Within DFT (LDA), Pt2NiPdS8 in P-1 is found to have a density of states within about 0.4 eV of the Fermi level of 0.307 states/eV per atom.
Within DFT-HSE06, CoGeTe in Pbca is found to have a volume of 17.5 Å³/atom.
Within DFT-HSE06, CaAu2GaGe(100) in P4/nmm (6.4 Å slab) is found to have a calculated band gap of 0.00 eV.
Ti substituting for Zr (13-fold site) in Zr6Sn2O in P4/mnc (1 in 24) was studied in DFT-r2SCAN, where its density of states within about 0.4 eV of the Fermi level equals 0.660 states/eV per atom.